Ba4Bi2O (barium bismuth oxide) (P2_1/m), negative charge carriers (e⁻) | r²SCAN + spin-orbit coupling (remark: The undoped crystal's own electrons and holes change the coefficient by 10 μV/K or more up to 10¹⁹ per cm³ at 900 K, and the second set's often at heavier doping and lower temperature too. Those values hang on the gap, and on giving electrons and holes the same relaxation time. r2SCAN usually makes a gap too narrow. HSE06 gives these bands a gap of 0.61 eV) | Seebeck coefficient at 900 K and a carrier concentration of 1e+18 cm⁻³: -212 uV/K | Seebeck coefficient at 900 K and a carrier concentration of 1e+19 cm⁻³: -375 uV/K | Seebeck coefficient at 900 K and a carrier concentration of 1e+20 cm⁻³: -215 uV/K | Seebeck coefficient at 900 K and a carrier concentration of 1e+21 cm⁻³: -68 uV/K
K1 La1 Se4 Si1 (P2_1) | r²SCAN and r²SCAN+rVV10 (remark: signs depend on the cell's orientation) | electro-optic coefficient r63: -0.11 pm/V | electro-optic coefficient r41: 0.05 pm/V
Cu2SiTe2Se (Cmc21), holes | HSE06 + spin-orbit coupling | maximum PF/τ at 300 K: 12 ×10¹⁰ W/(m K² s) | maximum PF/τ at 600 K: 26 ×10¹⁰ W/(m K² s) | maximum PF/τ at 900 K: 39 ×10¹⁰ W/(m K² s)
Ba3MgPtO6 (barium magnesium platinum oxide) (R-3c), negative charge carriers (e⁻) | HSE06 + spin-orbit coupling (remark: The electrons are so heavy that they may hop rather than move in bands, which the calculation assumes) | Seebeck coefficient at 600 K and a carrier concentration of 1e+18 cm⁻³: -839 uV/K | Seebeck coefficient at 600 K and a carrier concentration of 1e+19 cm⁻³: -640 uV/K | Seebeck coefficient at 600 K and a carrier concentration of 1e+20 cm⁻³: -442 uV/K | Seebeck coefficient at 600 K and a carrier concentration of 1e+21 cm⁻³: -244 uV/K
rock-salt ScSe (Fm-3m) | r2SCAN | Drude plasma frequency: 6.0 eV | root mean square electron velocity on the Fermi surface: 0.69 ×10⁶ m/s | logarithmic average phonon frequency ω_log: 8.0 meV | coupling-weighted RMS phonon energy: 12 meV | EPC constant λ × second moment of the phonon energy ⟨ω²⟩: 210 meV² | λ-weighted median phonon energy: 8.9 meV
HgZnSe2 (Pmn21) | r²SCAN and r²SCAN+rVV10 | electronic part of the relative permittivity (ε_el): 9.09 | phonon contribution to the static permittivity: 6.55 | refractive index (RI): 3.02 | optical anisotropy Δn: 0.086 | normal-incidence reflectance below the band gap: 0.252 | optical polarizability: 17.7 Å³ per formula unit
B33 TiNi (Cmcm) | r2SCAN | vibrational contribution to the free energy at 50 K: 36 meV/atom | vibrational contribution to the free energy at 100 K: 34 meV/atom | vibrational contribution to the free energy at 200 K: 19 meV/atom | vibrational contribution to the free energy at 298 K: -6 meV/atom | vibrational contribution to the free energy at 600 K: -125 meV/atom | vibrational contribution to the free energy at 1000 K: -342 meV/atom
Sr3ScRhO6 (strontium scandium rhodium oxide) (R-3c), O 1s photoelectron line, reference: IrO2, in space group 136 | r2SCAN | binding energy below the valence band edge: 529.00 eV | core-level binding energy shift: -1.00 eV | initial-state contribution to the binding energy shift: -2.27 eV | screening contribution to the core-level shift: 1.27 eV
anti-PbCl2-type Rb2Te | r²SCAN+rVV10 | mass-specific isochoric heat capacity at 298 K: 0.248 kJ/(kg K)
S14 Si2 Y6 Zn1 (P3) | r2SCAN | maximum squared thickness-shear coupling factor: 27.3 % | maximum effective transverse piezoelectric coefficient e_31,f: 2.11 C m⁻² | maximum harvesting FOM (e_31,f)²/(ε_0ε_r): 16.8 GPa
InAl4Sb5 (Imm2) | r²SCAN and r²SCAN+rVV10 | largest component of the Pockels tensor: 2.85 pm/V | maximum n³r: 102 pm/V | maximum n³r/ε with ε along the applied field: 8.28 pm/V
Cu2InAlSe2S2 (P1), at 300 K | r2SCAN | lattice contribution to the thermal conductivity along a within one grain of size 100 nm: 2.1 W/(m K) | phonon thermal conductivity in the b direction inside one 100 nm grain: 2.1 W/(m K) | c-axis lattice thermal conductivity of a single 100 nm grain: 2.2 W/(m K)